PBE+D3(BJ) gives a freestanding sheet of TaSn$_{3}$Se$_{8}$ (P2/m) (thickness of 2 layers) a near-Fermi-level density of states (DOS, window half-width ≈ 0.2 eV) of 0.166 states/eV per atom.

SCAN gives ZrMoTe$_{8}$ (P422) a near-Fermi-level density of states (DOS, window half-width ≈ 0.4 eV) of 0.306 states/eV per atom.

BLYP gives CaMnSn (P4/nmm) (remark: not the ground state) a near-Fermi-level density of states (DOS, window half-width ≈ 0.2 eV) of 0.863 states/eV per atom, a spin polarization near the Fermi level of -19.53 % and a largest atomic spin magnetic moment of 3.349 Bohr magnetons.

PBE predicts that a freestanding sheet of TaS$_{2}$ (tantalum disulfide) has an electron work function of 5.1 eV.

PBE predicts that a (110)-oriented surface of HfOs (Pm$\bar{3}$m) (slab thickness = 11.4 Å) (remark: doubtful: it includes the strain energy of another functional's geometry) has a surface energy per unit area of 2.6 J m-2.

PBE+D3(BJ) gives PbSiAs$_{2}$ (R3m) a ΔE$_{f}$ of 0.2 eV atom⁻¹.

PBEsol gives Mg$_{3}$ZnSn$_{2}$O$_{8}$ (R$\bar{3}$m) an a of 6.093 Å and a c-axis length of 14.84 Å.

LDA predicts that a (001)-oriented surface of α-cristobalite silica (slab thickness = 5.3 Å) has a computed energy band gap of 3.8 eV. In experiments on bulk SiO2 (amorphous), the band gap is 8.8 eV (photoconductivity threshold taken as the gap).

PBEsol predicts that a (010)-oriented surface of WNbO$_{4}$ (Cmmm) (slab thickness = 3.5 Å) has a mean nearest-neighbour distance of 1.955 Å, a slab thickness between the outermost nuclei of 2.635 Å and a smallest interatomic separation of 1.909 Å.

revPBE+D3(BJ) predicts that the Sb$_{Al}$ defect in La$_{3}$AlC (Pm$\bar{3}$m) (1-in-8 replacement) has a near-Fermi-level density of states (DOS, window half-width ≈ 0.4 eV) of 0.657 states/eV per atom.

PW91 gives a (100)-oriented surface of CoNi$_{2}$Si$_{6}$ (I4/mmm) (slab thickness = 5.7 Å) (remark: doubtful: it includes the strain energy of another functional's geometry) a surface energy per unit area of 1.5 J m-2.

PBE gives a (110)-oriented surface of TiSi (titanium monosilicide) (Fm$\bar{3}$m) (slab thickness = 8.9 Å) a near-Fermi-level density of states (DOS, window half-width ≈ 0.2 eV) of 0.676 states/eV per atom.

LDA predicts that GeSiO4 (P21/c) has a computed energy band gap of 2.6 eV.

PBEsol predicts that a thin (010)-oriented layer of FeNiB$_{2}$ (thickness: approx. 7 Å, indexing: ordered cell, substitution: Pd for outermost Fe) has an electron work function of 4.9 eV.

PBE gives the (010) surface of CdZnO2 (Pmc21) (12.1 Å film) a computed energy band gap of 0.5 eV.

PBE+D3(BJ) gives a freestanding sheet of HfZrTaS$_{6}$ (Cm) (layer number N = 1) a near-Fermi-level density of states (DOS, window half-width ≈ 0.2 eV) of 0.314 states/eV per atom.